{"formula": "amorphous InGaZnO4", "case": "H atom (of a hydroxyl; nearest O at 0.999 and 1.59 Å; its O has In at 2.05 Å (which has 5 O), In at 2.15 Å (6 O)) at an O vacancy holding two H (charge +2; as one H on metal and a hydroxyl; the missing O was bonded to 3 In and 1 Zn; nearest metals Zn at 1.7 Å, In at 2.2 Å, In at 2.3 Å, In at 2.5 Å and Zn at 3.0 Å)", "xc": "LAK on r2SCAN geometries", "remark": "such values missed their lab check, which had only other elements; a learned potential made the glass", "quadrupole coupling C_Q of ²H [MHz]": 0.187, "field-gradient asymmetry η": 0.14}
{"formula": "AlMe2Cl adsorbed on amorphous SiO2 with 4.1 OH per nm²", "case": "coverage 0.69 per nm², intact", "xc": "ωB97M-V//r2SCAN+rVV10", "remark": "the same calculation in r2SCAN+rVV10 missed its lab check; one small patch, and a learned potential made the glass; counts from the monomer, though the vapour can be largely dimers; the surface is metastable, as it has a lower form", "adsorption energy (negative if bound) [eV]": -1.50}